compound	system	functional	remark	binding energy (positive if bound) relative to 2 separate atoms of interstitial H 5.3 Å into the amorphous HfO2 (Fermi level at mid-gap of monolayer WSe2) [eV]	binding energy (positive if bound) relative to 2 separate atoms of interstitial H 5.3 Å into the amorphous HfO2 (Fermi level at the CBM of monolayer WSe2) [eV]
O vacancy with added 2 H near the interface of amorphous HfO2 on monolayer WSe2	distance from interface 1 into the amorphous HfO2: 2.0 Å	r2SCAN+rVV10	one site in one model; the defect moves or rebonds away from this site; includes a wider rearrangement of the stack; a lower structure may be missing; not checked against measurements	1.23	3.16